compound & symmetry & case & theory & remark & result \\
\hline
Rb$_{2}$AuNiF$_{6}$ (rubidium gold nickel fluoride) & Fm-3m & at the lattice parameters of Rb$_{2}$AgNiF$_{6}$ & DFT (PBEsol) & - & DOS within ~0.2 eV of E$_{F}$ 0.124 states/eV per atom; spin polarization near E$_{F}$ 90.03 %; largest on-site spin moment 1.009 Bohr magnetons \\
C$_{16}$H$_{6}$F$_{4}$N$_{2}$O$_{2}$ & P2$_{1}$/c & at 4 gigapascals & HISS & doubtful & harmonic mean of the directional hole effective masses 2.964 m_0 \\
Cr$_{2}$PdTe$_{6}$ (chromium palladium telluride) & P-31m & - & r2SCAN+rVV10 & - & heat of formation -0.34 eV/atom \\
Au-In-Bi compound Au$_{3}$InBi & P3m1 & - & OFR2 & - & volume per atom 22.6 Å^3/atom \\
Pt$_{5}$InGe (platinum indium germanide) & P4/mmm & (001)-plane biaxial strain: +1.5% & HSE06 hybrid DFT & - & DOS within ~0.2 eV of E$_{F}$ 0.373 states/eV per atom; E(ε) − E(0) 6.129 meV/atom; average in-plane normal stress (+ tensile, − compressive) 3.945 GPa \\
Ag$_{2}$MnGeS$_{4}$ & I-4 & parallel magnetic moments & HSE06 hybrid DFT & - & largest on-site spin moment 4.391 Bohr magnetons \\
Ti-Co-Ni compound Ti$_{3}$Co$_{2}$Ni & C2/c & - & DFT (PBEsol) & - & DOS within ~0.4 eV of E$_{F}$ 0.741 states/eV per atom \\
La2V2Si3 & C2/m & - & rMS-RPBEl & doubtful: it includes the strain energy of another functional's geometry & heat of formation -0.28 eV/atom \\